First-principles data

We ran DFT-r2SCAN on Mg3MnN4 (Pmn21) and found that its d ln M/d ln V is 0.82 and its bulk modulus (K) is 133 GPa.